Q: What does B3LYP-D4/C-PCM give for the second transition state in the aqueous cleavage of the Si-O bond of SiF3-OSiH3 (a cluster model of SiO2) by acetic acid (3 further explicit waters, etchant at 1 mol/L, associative path; at this point: Si-O forms)?
A: The Si-O distance (bond to the leaving group) is 1.638 Å, the magnitude of the imaginary frequency is 43 cm-1, the Si-O distance (forming bond) is 2.952 Å and the angle between the forming bond and the bond to the leaving group is 176 degrees.

Task: estimate the B3LYP-D4/C-PCM result for the second transition state in the aqueous cleavage of the Si-O bond of Si(OH)3-OB(OH)2 (a cluster model of borosilicate glass) by F⁻ with NH4⁺ (3 further explicit waters, etchant at 1 mol/L, its parts already together, associative path; at this point: Si-O breaks).
Answer: Si-O distance (bond to the leaving group) 2.286 Å and magnitude of the imaginary frequency 156 cm-1

Q: What does B3LYP-D4/C-PCM give for the third saddle point along the reaction coordinate for Si–O cleavage by HF2⁻ in water (SiO2 modeled as a Si(OSiH3)F2-OSiH3 cluster) (no further explicit waters, etchant at 1 mol/L, associative path; at this point: Si-O breaks)?
A: The Si-O distance (bond to the leaving group) is 2.956 Å and the magnitude of the imaginary frequency is 56 cm-1.

Task: estimate the B3LYP-D4/C-PCM result for the first transition state in the aqueous cleavage of the Si-O bond of Si(OSiH3)3-OH (a cluster model of SiO2) by water (helped by HF) (3 further explicit waters, etchant at 1 mol/L, associative path; at this point: Si-O forms and 3 H transfers).
Answer: Si-O distance (bond to the leaving group) 1.719 Å, magnitude of the imaginary frequency 443 cm-1, Si-O distance (forming bond) 1.830 Å and angle between the forming bond and the bond to the leaving group 87 degrees

Task: estimate the B3LYP-D4/C-PCM result for the third transition state in the aqueous cleavage of the Si-O bond of Si-OH at a bridgehead of the cage Si(OSiH2O)3SiH (a cluster model of SiO2) by H3PO4 (3 further explicit waters, etchant at 1 mol/L, associative path; at this point: Si-O breaks).
Answer: Si-O distance (bond to the leaving group) 2.279 Å and magnitude of the imaginary frequency 114 cm-1

Task: estimate the B3LYP-D4/C-PCM result for the first transition state in the aqueous cleavage of the Si-O bond of Si(OH)3-OSi(CH3)3 (a cluster model of a silylated oxide or low-k film) by acid hydrolysis with H3O⁺ (3 further explicit waters, etchant at 1 mol/L, associative path; at this point: Si-O forms and 2 H transfers).
Answer: Si-O distance (bond to the leaving group) 1.754 Å, magnitude of the imaginary frequency 516 cm-1, Si-O distance (forming bond) 2.133 Å and angle between the forming bond and the bond to the leaving group 178 degrees

Q: What does B3LYP-D4/C-PCM give for the second transition state in the aqueous cleavage of the Si-O bond of Si(OH)F2-OSiH3 (a cluster model of SiO2) by water (1 further explicit water, in pure water, associative path; at this point: H transfer)?
A: The Si-O distance (bond to the leaving group) is 1.656 Å and the magnitude of the imaginary frequency is 69 cm-1.

Task: estimate the B3LYP-D4/C-PCM result for the second intermediate of Si-O bond breaking in the aqueous etching of SiO2 by H3PO4 (modeled with the SiF3-OSi(OH)3 cluster) (6 further explicit waters, etchant at 1 mol/L, associative path; at this point: adduct).
Answer: Si-O distance (bond to the leaving group) 1.697 Å

Q: What does B3LYP-D4/C-PCM give for the intermediate of the Si(OH)F2-OSiH3 + HF reaction (SiO2 cluster model, Si–O cleavage, in water) (4 further explicit waters, etchant at 1 mol/L, associative path; at this point: adduct)?
A: The Si-O distance (bond to the leaving group) is 1.670 Å.

Q: What does B3LYP-D4/C-PCM give for the first transition state in the aqueous cleavage of the Si-O bond of Si(CH2OH)(OH)2-OSiH3 (a cluster model of a low-k film or a silane's monolayer) by OH⁻ (3 further explicit waters, etchant at 1 mol/L, associative path; at this point: Si-O forms and H transfer)?
A: The Si-O distance (bond to the leaving group) is 1.676 Å, the magnitude of the imaginary frequency is 163 cm-1, the Si-O distance (forming bond) is 2.371 Å and the angle between the forming bond and the bond to the leaving group is 176 degrees.

Task: estimate the B3LYP-D4/C-PCM result for the 2nd intermediate in Si-O cleavage with HF2⁻(aq) as the etching species and the Si(OH)2F-OSiH3 cluster standing in for SiO2 (2 further explicit waters, etchant at 1 mol/L, associative path; at this point: adduct).
Answer: Si-O distance (bond to the leaving group) 1.973 Å

Q: What does B3LYP-D4/C-PCM give for the intermediate in the aqueous cleavage of the Si-O bond of Si(OSiH3)2(O⁻)-OSiH3 (a cluster model of SiO2 in an alkali) by H3PO4 (3 further explicit waters, etchant at 1 mol/L, associative path; at this point: adduct)?
A: The Si-O distance (bond to the leaving group) is 1.688 Å.

Task: estimate the B3LYP-D4/C-PCM result for the second transition state in the aqueous cleavage of the Si-O bond of Si(OH)3-OGe(OH)3 (a cluster model of SiGe's oxide) by HF with HCl (3 further explicit waters, etchant at 1 mol/L, its parts already together, associative path; at this point: H transfer).
Answer: Si-O distance (bond to the leaving group) 1.867 Å and magnitude of the imaginary frequency 400 cm-1

Task: estimate the B3LYP-D4/C-PCM result for the second transition state in the aqueous cleavage of the Si-O bond of SiF3-OHf(OH)3 (a cluster model of a silicate of Hf) by F⁻ (3 further explicit waters, etchant at 1 mol/L, associative path; at this point: 2 H transfers).
Answer: Si-O distance (bond to the leaving group) 1.639 Å and magnitude of the imaginary frequency 802 cm-1

Q: What does B3LYP-D4/C-PCM give for the first transition state in the aqueous cleavage of the Si-O bond of Si(NH2)3-OSiH3 (a cluster model of silicon oxynitride) by HF with H3PO4 (3 further explicit waters, etchant at 1 mol/L, its parts already together, associative path; at this point: Si-F forms and H transfer)?
A: The Si-O distance (bond to the leaving group) is 1.642 Å, the magnitude of the imaginary frequency is 129 cm-1, the Si-F distance (forming bond) is 2.454 Å and the angle between the forming bond and the bond to the leaving group is 175 degrees.

Q: What does B3LYP-D4/C-PCM give for the intermediate in the aqueous cleavage of the Si-O bond of Si(OH)2-O in the ring Si(OH)2O(SiH2O)4 (a cluster model of SiO2) by OH⁻ with N(CH3)4⁺ (3 further explicit waters, etchant at 1 mol/L, its parts already together, associative path; at this point: adduct)?
A: The Si-O distance (bond to the leaving group) is 1.777 Å.

Task: estimate the B3LYP-D4/C-PCM result for the first transition state in the aqueous cleavage of the Si-O bond of Si(CH3)2-O in the ring Si(CH3)2O(SiH2O)3 (a cluster model of a low-k organosilicate) by HF2⁻ (3 further explicit waters, etchant at 1 mol/L, associative path; at this point: Si-F forms).
Answer: Si-O distance (bond to the leaving group) 1.742 Å, magnitude of the imaginary frequency 102 cm-1, Si-F distance (forming bond) 2.158 Å and angle between the forming bond and the bond to the leaving group 176 degrees

Q: What does B3LYP-D4/C-PCM give for the second transition state for H3PO4-assisted hydrolysis of the Si–O bond in the SiO2 cluster model Si(OH)3-OSi(OSiH3)3 in aqueous solution (3 further explicit waters, etchant at 1 mol/L, associative path; at this point: Si-O breaks and 2 H transfers)?
A: The Si-O distance (bond to the leaving group) is 1.906 Å and the magnitude of the imaginary frequency is 514 cm-1.

Task: estimate the B3LYP-D4/C-PCM result for the second transition state in the aqueous cleavage of the Si-O bond of Si(OH)2-O in the ring Si(OH)2O(SiH2O)3 (a cluster model of SiO2) by OH⁻ with N(CH3)4⁺ (3 further explicit waters, etchant at 1 mol/L, its parts already together, associative path; at this point: Si-O breaks).
Answer: Si-O distance (bond to the leaving group) 2.294 Å and magnitude of the imaginary frequency 201 cm-1

Q: What does B3LYP-D4/C-PCM give for the second intermediate in the aqueous cleavage of the Si-O bond of SiF3-OAl(OH)3⁻ (a cluster model of a silicate of Al) by acid hydrolysis with H3O⁺ (3 further explicit waters, etchant at 1 mol/L, associative path; at this point: adduct)?
A: The Si-O distance (bond to the leaving group) is 1.712 Å.

Q: What does B3LYP-D4/C-PCM give for the first transition state in the aqueous cleavage of the Si-O bond of Si(OSiH3)3-OH (a cluster model of SiO2) by water (helped by F⁻) (3 further explicit waters, etchant at 1 mol/L, associative path; at this point: Si-O forms and 2 H transfers)?
A: The Si-O distance (bond to the leaving group) is 1.677 Å, the magnitude of the imaginary frequency is 630 cm-1, the Si-O distance (forming bond) is 1.850 Å and the angle between the forming bond and the bond to the leaving group is 91 degrees.

Q: What does B3LYP-D4/C-PCM give for the second transition state in the aqueous cleavage of the Si-O bond of Si(OSiH3)(OH)F-OSiH3 (a cluster model of SiO2) by HF with H3PO4 (3 further explicit waters, etchant at 1 mol/L, its parts already together, associative path; at this point: H transfer)?
A: The Si-O distance (bond to the leaving group) is 1.810 Å and the magnitude of the imaginary frequency is 520 cm-1.

Task: estimate the B3LYP-D4/C-PCM result for the first transition state in the aqueous cleavage of the Si-O bond of SiF3-OSiH3 (a cluster model of SiO2) by water (no further explicit waters, etchant at 1 mol/L, associative path; at this point: Si-O forms).
Answer: Si-O distance (bond to the leaving group) 1.596 Å, magnitude of the imaginary frequency 49 cm-1, Si-O distance (forming bond) 2.331 Å and angle between the forming bond and the bond to the leaving group 81 degrees

Q: What does B3LYP-D4/C-PCM give for the second transition state in the aqueous cleavage of the Si-O bond of SiF3-OSi(OH)3 (a cluster model of SiO2) by HF (2 further explicit waters, etchant at 1 mol/L, associative path; at this point: Si-O forms and H transfer)?
A: The Si-O distance (bond to the leaving group) is 1.724 Å, the magnitude of the imaginary frequency is 75 cm-1, the Si-O distance (forming bond) is 3.005 Å and the angle between the forming bond and the bond to the leaving group is 74 degrees.

Q: What does B3LYP-D4/C-PCM give for the second transition state in the aqueous cleavage of the Si-O bond of Si(CH3)2-O in the ring Si(CH3)2O(SiH2O)3 (a cluster model of a low-k organosilicate) by HF (3 further explicit waters, etchant at 1 mol/L, associative path; at this point: Si-O breaks and 2 H transfers)?
A: The Si-O distance (bond to the leaving group) is 1.928 Å and the magnitude of the imaginary frequency is 468 cm-1.

Q: What does B3LYP-D4/C-PCM give for the third intermediate in the aqueous cleavage of the Si-O bond of Si(CH2CH2CF3)(OH)2-OSiH3 (a cluster model of a low-k film or a silane's monolayer) by HF with H3O⁺ (3 further explicit waters, etchant at 1 mol/L, its parts already together, associative path; at this point: adduct)?
A: The Si-O distance (bond to the leaving group) is 2.084 Å, the Si-F distance (new bond) is 1.687 Å and the angle between the new bond and the bond to the leaving group is 175 degrees.

Q: What does B3LYP-D4/C-PCM give for the TS3 structure on the Si–O cleavage pathway of SiF3-OSi(OH)3 (a molecular model of SiO2) reacting with H3PO4 in water (no further explicit waters, etchant at 1 mol/L, associative path; at this point: Si-O breaks)?
A: The Si-O distance (bond to the leaving group) is 2.203 Å and the magnitude of the imaginary frequency is 116 cm-1.

Task: estimate the B3LYP-D4/C-PCM result for the third transition state in the aqueous cleavage of the Si-O bond of Si(NH2)2(OH)-OSiH3 (a cluster model of silicon oxynitride) by HF2⁻ with NH4⁺ (3 further explicit waters, etchant at 1 mol/L, its parts already together, associative path; at this point: Si-F forms).
Answer: Si-O distance (bond to the leaving group) 1.663 Å, magnitude of the imaginary frequency 94 cm-1, Si-F distance (forming bond) 2.579 Å and angle between the forming bond and the bond to the leaving group 170 degrees

Q: What does B3LYP-D4/C-PCM give for the first transition state in the aqueous cleavage of the Si-O bond of Si(OH)F2-OSi(OH)3 (a cluster model of SiO2) by HF with H3PO4 (3 further explicit waters, etchant at 1 mol/L, its parts already together, associative path; at this point: Si-F forms and H transfer)?
A: The Si-O distance (bond to the leaving group) is 1.614 Å, the magnitude of the imaginary frequency is 324 cm-1, the Si-F distance (forming bond) is 2.209 Å and the angle between the forming bond and the bond to the leaving group is 84 degrees.

Task: estimate the ωB97X-D3(BJ) result for the gas-phase reaction SiH2I2 + CH3CH(CH3)OH → SiHI2OCH(CH3)2 + H2.
Answer: Si-O distance (new bond in the first product) 1.62 Å, Si-O Mayer bond order (new bond in the first product) 1.28, Hirshfeld charge on the Si in the first product 0.32 e, H-H distance (new bond in the second product) 0.76 Å and H-H Mayer bond order (new bond in the second product) 1.00

Q: What does ωB97X-D3(BJ) give for the gas-phase reaction Si(OCH3)3(CH2CH2CH3) + SiCl(OSiH3)3 → SiCl(OCH3)2(CH2CH2CH3) + Si(OCH3)(OSiH3)3 (second reactant: a molecular model of a chloride; surface modeled: silica)?
A: The Si-O distance (reacting bond in the first reactant) is 1.64 Å, the Si-O Mayer bond order (reacting bond in the first reactant) is 1.21, the Hirshfeld charge on the Si in the first reactant is 0.51 e, the Si-Cl distance (reacting bond in the second reactant) is 2.06 Å, the Si-Cl Mayer bond order (reacting bond in the second reactant) is 1.12 and the Hirshfeld charge on the Si at the reaction site in the second reactant is 0.57 e.

Q: What does B3LYP-D4/C-PCM give for the first transition state in the aqueous cleavage of the Si-O bond of Si(OSiH3)2(O⁻)-OSiH3 (a cluster model of SiO2 in an alkali) by OH⁻ (3 further explicit waters, etchant at 1 mol/L, associative path; at this point: Si-O forms and H transfer) (remark: continuum solvation is poor at so high a charge)?
A: The Si-O distance (bond to the leaving group) is 1.672 Å, the magnitude of the imaginary frequency is 193 cm-1, the Si-O distance (forming bond) is 2.155 Å and the angle between the forming bond and the bond to the leaving group is 80 degrees.